DFT results

Crystal; Space group; Theory; Enthalpy of formation [eV per atom]
CeCd2MnO6; P21/c; r2SCAN+U; -2.14
AuCrGeS3; Cmcm; r2SCAN; -0.51
LiInNb3Cl9; P-1; r2SCAN; -1.56
Y3FeGa3Ge2; P-62m; r2SCAN; -0.68
Cs2RbRuCl6; Fm-3m; r2SCAN+rVV10; -1.76
Ra2Os7O18; P-1; r2SCAN; -1.45
TaO(AsO4); P4/n; r2SCAN; -2.21
AgAu6Sn8; R-3; r2SCAN; -0.03
NaCr(CO3)2; R-3; r2SCAN+U; -1.92
Mg4Sb2O; I4/mmm; r2SCAN; -1.12
Ti2Ta4Ge3C3; C2/c; r2SCAN; -0.67
K3Tl3SnBr8; R-3m; r2SCAN+rVV10; -1.31
KTlFe2Cl8; C2/m; r2SCAN+U+rVV10; -1.27
Zr2Cu2Ag; P4/mbm; r2SCAN; -0.11
Y5Ga2As; I4/mcm; r2SCAN; -0.78
TiNb6Rh2; C2/m; r2SCAN; -0.29